Computed values

Cu16Mg6Si7 [Fm-3m], neutral Mg monovacancy, Mg-rich; r²SCAN; E_form 1.46 eV
Zn2BaSi2O7 [Cmcm], neutral Ba monovacancy, Ba-rich; r²SCAN; E_form 11.12 eV